First-principles data

Al2 Ce5 Ru3 in R3 by r2SCAN → formation energy -0.5 eV/atom
CaYMn2O6 in Pmn21 by r2SCAN+U → elastic constant (C11) 281 GPa, elastic constant (C12) 146 GPa, elastic constant (C13) 151 GPa, elastic constant (C22) 273 GPa, elastic constant (C23) 126 GPa, elastic constant (C33) 290 GPa
Cl5 Cs2 I1 Pb2 in Amm2 by r2SCAN+rVV10 shifted to the HSE06 gap → refractive index at long wavelengths 1.97, electronic permittivity 3.89, refractive index at 589 nm 2.09, birefringence at long wavelengths 0.153, birefringence at 589 nm 0.234, onset of direct absorption at 1 per μm 2.80 eV
Al1 Pd3 Zr2 in P6_3/mmc by r2SCAN → colour CIELAB (L*) 80, colour CIELAB (a*) 0.00, colour CIELAB (b*) -1, colour CIELAB (C*) 1
B1 Co4 Gd1 in P6/mmm by r2SCAN → bulk modulus 160 GPa
Ag2 Sr1 Zn4 in I4/mmm by r2SCAN → reflectance (450 nm) 60 %, reflectance (550 nm) 53 %, reflectance (633 nm) 57 %, reflectance (650 nm) 60 %
Ta2Rh3Pt4 in C2/m by r2SCAN → nearest neighbours (Ta–Rh) 2.68 Å, nearest neighbours (Pt–Pt) 2.73 Å, nearest neighbours (Rh–Pt) 2.75 Å
LaZn3P3 in P63/m by r2SCAN → gap slope with pressure -22.6 meV/GPa, calculated gap slope with log volume 1.27 eV, calculated least direct gap slope with log volume 1.73 eV, hydrostatic bulk modulus 56.1 GPa
Ca1 Co1 Ni1 O9 P2 in Pm by r2SCAN+U → mean Bader charge (Ca) 1.68 e, mean Bader charge (Ni) 1.46 e, mean Bader charge (Co) 1.83 e, mean Bader charge (P) 3.88 e, mean Bader charge (O) -1.41 e
Ge1 Ni2 Zr2 in C2/c by r2SCAN → unscreened plasma energy of free electrons 2.85 eV, least unscreened plasma energy over polarisations 2.49 eV, lowest plasmon 16.63 eV, plasmonic quality −ε1/ε2 at 633 nm 0.14, sunlight absorbed by an opaque piece 42 %, daylight through a 10 nm film 28 %
Fe5 Ge1 Pt6 in Immm by r2SCAN → bulk modulus 211 GPa
Na1 Pm1 Pt4 in F-43m by r2SCAN → volume 18 Å³/atom
F7 Tl2 W1 in Cc by r2SCAN+U → formation energy -2.5 eV/atom
Al1 B4 V3 in Pmmm by r2SCAN → shear modulus 191 GPa, Young's modulus 451 GPa, Poisson ratio 0.18, density 5.02 g/cm³, hydrostatic bulk modulus 232 GPa, universal anisotropy index 0.12
Rb2Au3Sn2 in P21/c by r2SCAN → volume 34 Å³/atom
C14H13IN2PdS in P-1 by r2SCAN+rVV10 shifted to the HSE06 gap → refractive index at 589 nm (at 26° from a) 1.73, refractive index at 589 nm (at 25° from b) 2.37, refractive index at 589 nm (at 42° from c) 2.96
Hf1 In3 Ir2 Ti2 in Amm2 by r2SCAN → absorption of a small sphere in water (400 to 700 nm) 12 μm²/μm³, absorption of a small sphere in water (700 to 1350 nm) 3.3 μm²/μm³
Gd4CoCd in F-43m by r2SCAN → electrons per atom (filled shells, Cd 4d) 9.9, band centre from the Fermi level (filled shells, Cd 4d) -8.83 eV
Mo5 V2 in C2/m by r2SCAN (remark: metallic, and in good metals electrons carry most of the heat) → electronic thermal conductivity by Wiedemann Franz at 300 K 130 W/(m K), bulk over shear modulus 2.39, longitudinal sound speed 6.52 km/s, transverse sound speed 3.38 km/s, mean sound speed 3.78 km/s, Debye temperature 458 K, minimum lattice thermal conductivity 1.2 W/(m K)
Br5 Ce1 K1 in C2/c by r2SCAN+rVV10 → electron mass (along c) 41 m_e
As1 Br1 F3 Rb1 in P-1 by HSE06 → calculated least direct gap 5.25 eV, calculated band gap with spin-orbit coupling 5.11 eV
Li2 N4 Re1 Sc1 in I2_12_12_1 by r2SCAN → electron effective mass 1.30 m_e
C2H5CdN3O5S in P-1 by r2SCAN+rVV10 → gap slope with pressure -30.3 meV/GPa, calculated gap slope with log volume 0.65 eV, hydrostatic bulk modulus 21.5 GPa
Cr1 Mn3 Nb2 in R-3m by r2SCAN → states at the Fermi level 0.84 per eV per atom